r2SCAN gives triclinic AlGa5MgN2P5 [P1] (middle pair) (remark: doubtful) a pair interaction energy E_int (negative values indicate attraction) of -0.976 eV.